Calculated properties

compound & space group & functional & volume per atom [A^3/atom] \\
\hline
Ba$_{5}$C$_{2}$F$_{2}$ & No. 12 & DFT (r2SCAN) & 36.2 \\
K2TeSe2 & Cmc21 & r²SCAN+rVV10 & 31.3 \\